Calculated properties

At the MACE-MPA-0 (machine-learned potential) level, CoNi8CuSn2 in P3m1 shows a formation energy of 0.0 eV per atom. According to DFT (PBEsol), Bi$_{2}$RuCoO$_{6}$ in C2/m has a formation energy of -1.0 eV per atom. According to DFT (PBEsol), Ti$_{4}$C$_{3}$Pb in R-3m has a formation energy of -0.8 eV per atom. According to vdW-DF2, YFeI in P-3m1 has a formation energy of -0.9 eV per atom. At the DFT (r2SCAN) level, BaPb$_{2}$ in P-3m1 shows a formation energy of -0.7 eV per atom. At the hybrid DFT (HSE06) level, BaSiSe$_{3}$ in C2/m shows a formation energy of -1.3 eV per atom. At the rMS-RPBEl level, RhIn$_{2}$ in Fm-3m shows a formation energy of -0.3 eV per atom. According to DFT (r2SCAN), Ru6CoNi in Pm-3 has a formation energy of 0.4 eV per atom. At the SevenNet-l3i5 (machine-learned potential) level, Cu2ZrS3 in P21/m (remark: doubtful: it includes the strain energy of another functional's geometry) shows a formation energy of -0.8 eV per atom. According to OFR2, B4 Cr1 La1 in Cmmm has a formation energy of -0.5 eV per atom. At the DFT (r2SCAN) level, TaCr$_{2}$InB$_{4}$ in Pmmm shows a formation energy of -0.3 eV per atom. According to mBEEF, Fe4Sb5O13 in P-1 (remark: not the ground state; doubtful: it includes the strain energy of another functional's geometry) has a formation energy of -1.5 eV per atom. According to PET-OMat-S (machine-learned potential), SmMn2Sn2 in I4/mmm has a formation energy of -0.2 eV per atom. At the r2SCAN+SOC level, Mo4AlSn in I422 shows a formation energy of 0.3 eV per atom. At the WC level, ScRhPtSn in I-4m2 (remark: doubtful: it includes the strain energy of another functional's geometry) shows a formation energy of -0.9 eV per atom. At the rev-vdW-DF2 level, VMoS2Se2 in R3m shows a formation energy of -0.9 eV per atom. According to RPA@PBEsol, TiRhCoCu in F-43m (remark: doubtful: it includes the strain energy of another functional's geometry) has a formation energy of -0.3 eV per atom. At the mBEEF level, Ta$_{3}$NbW$_{2}$C$_{3}$ in P3m1 (P3m1 configuration, 12% heteroatomic pairs) (remark: doubtful: it includes the strain energy of another functional's geometry) shows a formation energy of -0.4 eV per atom. According to MACE-MPA-0 (machine-learned potential), Sr2Zr2N5 in P4/mmm has a formation energy of -0.8 eV per atom. At the RPA@r2SCAN level, Pd$_{7}$Cd in Fm-3m shows a formation energy of -0.2 eV per atom. According to GAM, Sc$_{5}$Co in C2/m (remark: doubtful: it includes the strain energy of another functional's geometry) has a formation energy of 0.0 eV per atom. According to DFT (PBEsol), Cr$_{5}$PtPdNi$_{3}$ in Amm2 (remark: doubtful) has a formation energy of 0.0 eV per atom. At the hybrid DFT (HSE06) level, BiPb$_{2}$TaO$_{6}$ in I4/m (remark: doubtful: it includes the strain energy of another functional's geometry) shows a formation energy of -1.7 eV per atom. According to r2SCAN+D3(BJ), Hf$_{4}$Ni$_{4}$BiSb$_{3}$ in P2$_{1}$/m has a formation energy of -0.4 eV per atom.